According to r2SCAN on HSE06 geometries, the fluorine-carbon pair (F_i–C_Si) in diamond cubic elemental silicon (charge 0, spin 1/2, about Cs symmetry, nucleus: Si with 1 F at 1.75 Å and 3 Si at 2.33 Å, 3.54 Å from the atom with the most spin) (remark: this charge is never the stable one; probably depends on the cell's size; the isotropic part lacks core polarization) has an isotropic ²⁹Si hyperfine coupling a of -22.0 MHz and an axial ²⁹Si hyperfine coupling b (A∥ = a + 2b) of -1.12 MHz.